Within HSEsol+SOC, Sn2Ge9Si [P3m1] is found to have a volume of 23.9 Å³ per atom.